Simulation summary

We ran r2SCAN meta-GGA on tetragonal La₂Pd₂Pt₅Sb in P4/mbm and found that its CIELAB lightness L* is 80, its a* is -2, its CIE 1976 b* coordinate is 5 and its chroma C* is 6.
When NaBa2AlP3 in C2/m is calculated with r²SCAN+rVV10, the Bader volume averaged over Na sites is 10.8 Å³, the Bader volume averaged over Ba sites is 27.4 Å³, the Bader volume averaged over Al sites is 6.9 Å³ and the Bader volume averaged over P sites is 37.5 Å³.
We ran r2SCAN meta-GGA on cubic Mn₂AuS₄ in Fd3̄m and found that its elastic modulus c11 is 95.0 GPa, its elastic modulus c12 is 81.6 GPa and its elastic modulus c44 is 34.9 GPa.
When monoclinic Ti₆Ir₅Zn in C2/m is calculated with r2SCAN meta-GGA, the Fermi-level density of states g(E_F) in the presence of SOC is 0.43 per eV per atom and the spin-orbit-corrected cohesive energy E_coh is 5.95 eV/atom.
When tetragonal TiRh₅Ga₂ in I4/mmm is calculated with r2SCAN meta-GGA, the E_f is -0.67 eV/atom.
When monoclinic BaSn₂F₆ in C2/c is calculated with r2SCAN meta-GGA, the elastic modulus c44 is 10.1 GPa, the elastic modulus c55 is 9.5 GPa, the elastic modulus c66 is 15.3 GPa, the elastic modulus c15 is 2.6 GPa, the elastic modulus c25 is -4.7 GPa and the elastic modulus c35 is 6.6 GPa.
We ran r²SCAN+rVV10 on AgPbH2Cl8 in P-1 and found that its magnetization M is 0.00 μB per atom.
When monoclinic Cs₃Sr₂USe₆ in C2/m is calculated with r²SCAN+rVV10, the electron DOS effective mass is 7.1 m_e, the effective density of states in the conduction band at 300 K is 4.7e+20 per cm³, the gap to the next-higher conduction band in the same spin channel is 0.00 eV, the hole DOS effective mass is 20 m_e, the effective density of states for holes at T = 300 K is 2.3e+21 per cm³ and the spacing between the uppermost valence band and the next one of like spin is 0.22 eV.